According to PBE+D3, SnGeSi6C8 (Cm, monoclinic) (remark: doubtful: it includes the strain energy of another functional's geometry) has an alloy formation enthalpy from the R3m parent compounds SnSi3C4 and GeSi3C4 of 1.262 meV/atom. According to SevenNet-l3i5 (machine-learned potential), a (11-20)-oriented GeSiCSn surface (P3m1, trigonal) (t_film = 5.6 Å) has a surface formation energy of 0.9 J/m². At the PET-OMAD-S (machine-learned potential) level, a (11-20)-oriented w-AlN surface (t_film = 9.4 Å) shows a surface formation energy of 2.4 J/m². At the DFT (PBE) level, a (11-20)-oriented AlCu surface (P-6m2, hexagonal) (t_film = 5.5 Å) (remark: doubtful: it includes the strain energy of another functional's geometry) shows a surface formation energy of 1.1 J/m². At the DFT (PBE) level, a neutral B vacancy (site 1 of 2) in GaBSb2 (P3m1) (32-atom cell) shows a density of states N(E) averaged over approximately E_F ± 0.4 eV of 0.155 states/eV per atom. According to vdW-DF-cx, the (110) surface of Hf5CN4 (I4/m) (15.3 Å film) has a density of states N(E) averaged over approximately E_F ± 0.2 eV of 0.302 states/eV per atom. According to DFT (PBE), FeCo2 (P-3m1, trigonal) has a density of states N(E) averaged over approximately E_F ± 0.2 eV of 0.978 states/eV per atom, a ⟨v_F⟩ of 3.111 10⁵ m/s, a DOS spin polarization near E_F of -63.83 % and a largest local spin magnetic moment μ_spin of 2.501 μ_B. At the r²SCAN+rVV10 level, a (10-10)-oriented CdI2-type PdTe2 surface (t_film = 17.5 Å) (remark: doubtful: it includes the strain energy of another functional's geometry) shows a surface formation energy of 0.6 J/m². At the PBE+D3(BJ) level, a sheet of TiSnSe4 (P21/m) (1 layer) shows a cleaving energy of 0.4 J/m². At the PBE+D3 level, an ultrathin sheet of alpha-As2Se3 (1 layer thick) shows an IP of 5.2 eV. At the WC level, ordered Ge0.75Sn0.25 (P3m1, trigonal) shows a density of states N(E) averaged over approximately E_F ± 0.4 eV of 0.114 states/eV per atom. According to PBE+D3, a (11-20)-oriented ordered CdS0.2Te0.8 surface (R3m, rhombohedral) (t_film = 9.0 Å) has a calculated direct gap E_g,dir of 1.635 eV. According to DFT (r2SCAN), the (110) surface plane of cubic diamond (C) (H-terminated 5.0 Å slab) has an IP of 3.5 eV. According to DFT (PBEsol), an ultrathin sheet of In3AlGa2S3Se3 has an in-plane ⟨Y_2D⟩ of 62.85 N/m. At the WC level, the (110) surface plane of galena (PbS) (t_film = 6.4 Å) shows an electron work function of 4.2 eV. In experiments on PbS (Fm-3m), the work function is 4.8 eV. At the DFT (PBE) level, a (111)-oriented B32 LiZn surface (t_film = 10.5 Å) shows an electron work function of 2.7 eV. At the HSE06@PBE level, a (11-20)-oriented ordered Cd0.5Zn0.5Se surface (P3m1, trigonal) (t_film = 8.2 Å) shows an EA of 3.8 eV. At the DFT (PBEsol) level, a (11-20)-oriented LaAgO2 surface (R-3m, rhombohedral) (t_film = 7.6 Å) shows a calculated direct gap E_g,dir of 2.791 eV. According to MACE-MPA-0 (machine-learned potential), a neutral Zr-on-Ti antisite defect in HfZrTiN3 (P3m1, trigonal) (24-atom supercell, referenced to the pure elements) has a formation energy E_f of 0.2 eV. At the HSE06@PBE level, the (10-10) surface of CsCdBr3 (P63/mmc) (19.8 Å film) shows an IP of 6.5 eV. According to DFT (PBEsol), a (010)-oriented monoclinic NiTi surface (t_film = 9.9 Å) has a surface formation energy of 2.4 J/m². According to RPBE+D3(BJ), substitutional Te on the I site in SbSeI (Pnma, orthorhombic) (doped with 12.5% tellurium) has a net spin magnetization integrated over the cell of 0.999 μ_B and a largest local spin magnetic moment μ_spin of 0.674 μ_B. According to DFT (PBE), a (100)-oriented TiNiGeSi surface (Pmn21, orthorhombic) (t_film = 7.7 Å) has a surface formation energy of 1.1 J/m². At the MACE-MPA-0 (machine-learned potential) level, a (101)-oriented defect stannite ZnIn2Se4 surface (I-42m, tetragonal) (t_film = 5.2 Å) shows a surface formation energy of 0.3 J/m². At the PET-OMat-S+D3(BJ) (machine-learned potential) level, a neutral Te self-interstitial in Sb2SeTe2 (R3m, rhombohedral) (35-atom supercell, referenced to the pure elements) shows a formation energy E_f of 1.9 eV. According to revPBE, the (0001) surface of hexagonal La2O3 (P-3m1) (6.2 Å film) has an IP of 5.3 eV. At the rVV10 level, PbZnO2 (P4mm, tetragonal) (remark: doubtful) shows an effective mass of electrons of 0.38 m0. At the r²SCAN+rVV10 level, a (001)-oriented PdSi surface (Pmmn, orthorhombic) (t_film = 15.0 Å) (remark: doubtful: it includes the strain energy of another functional's geometry) shows a surface formation energy of 1.3 J/m². According to DFT (PBE), a neutral N vacancy (next to 1 Ge and 2 Si) in Ge3Si3N8 (R3) (28-atom cell, from the pure elements) has a formation energy E_f of 3.8 eV. According to DFT (PBEsol), a neutral Nb-on-W antisite in Nb3WC4 (Pm-3m) (32-atom cell) has a mean outward relaxation of the nearest neighbours around the defect of 0.020 angstrom and a greatest distance moved by any host atom of 0.020 angstrom. According to DFT (PBEsol), Al5P2As3 (I-4m2) has a min. optical phonon freq. at Γ (imag. as negative) of 74.65 cm^-1, a mean electronic dielectric constant ε_∞ of 9.035 and a long-wavelength index of refraction (isotropic average) of 3.006. At the DFT (LDA) level, a sheet of 2H-PbI2 (P-3m1) (2 layers) shows an IP of 6.5 eV.